First-principles data

formula; space group; system; theory; atomic volume [A^3/atom]
tetragonal HgCuH2O2; P-4m2; -; PBE; 12
rhombohedral HfNbCSi; R3m; -; PET-MAD-S 1.6 (machine-learned potential); 15
rhombohedral ordered Hf0.25Zr0.75O2; R-3m; at 2.5 gigapascals; PBE; 11
rhombohedral ordered LiCd0.5Zn0.5F3; R3; -; PBEsol; 11